DFT results

The (100) surface of HfTaC2 [P4/nmm] (9.6 Å film) was studied in HLE17, where its work function φ equals 4.25 eV.

A 2D sheet of ZrTaSn2Se8 (zirconium tantalum tin selenide) [No. 10] (1 layer) was studied in DFT-LDA, where its work function φ equals 5.65 eV.

Within r2SCAN meta-GGA, the (11-20) surface of Zr2CS MAX phase [P63/mmc] (8.5 Å film) is found to have a work function φ of 3.12 eV.

Within r2SCAN meta-GGA, a (010) slab of Ca3Ga2Ge2 (calcium gallium germanide) [No. 71] (6.7 Å film) is found to have a work function φ of 3.60 eV.

A (11-20) slab of LaYS2 (lanthanum yttrium sulfide) [No. 166] (3.9 Å film) was studied in DFT (PBEsol), where its work function φ equals 2.57 eV.

A thin film exposing the (010) face of intermetallic PtPd4Bi (about 8 Å thick (on the ordered crystal's own axes), with Ni for the outermost Pd) was studied in HSE06 hybrid DFT (remark: doubtful), where its work function φ equals 4.04 eV.

A (110) slab of intermetallic RhCu5 [No. 123] (7.3 Å film) was studied in HSE06 hybrid DFT, where its work function φ equals 4.57 eV.

A (110) slab of intermetallic V2NiCu [No. 123] (8.8 Å film) was studied in r2SCAN meta-GGA, where its work function φ equals 4.27 eV.

Within HSE06 hybrid DFT, the (100) surface of URh2Ge2 [P4/nmm] (6.2 Å film) (remark: not the ground state) is found to have a work function φ of 3.99 eV.

Within vdW-DF-cx, the (010) surface of BaZnGa [Pnma] (9.7 Å film) is found to have a work function φ of 1.78 eV.

The (100) surface of PdPtGe [P4/nmm] (9.6 Å film) was studied in MS-B86bl, where its work function φ equals 4.74 eV.

Within optB88-vdW, a (110) slab of intermetallic ScAuZnAl [No. 216] (4.5 Å film) is found to have a work function φ of 4.37 eV.

Within HSE06 hybrid DFT, a thin film exposing the (100) face of intermetallic Nb2In5 (about 10 Å thick, with Ga for the outermost In) is found to have a work function φ of 3.95 eV.

A (110) slab of intermetallic ScZrZn2 [No. 225] (11.6 Å film) was studied in r2SCAN+SOC, where its work function φ equals 3.99 eV.

Within DFT (PBEsol), a (100) slab of intermetallic SrAu5Ga [No. 119] (7.1 Å film) is found to have a work function φ of 4.52 eV.

Within r2SCAN meta-GGA, a (110) slab of intermetallic Ru2Al3 [No. 139] (6.5 Å film) is found to have a work function φ of 4.59 eV.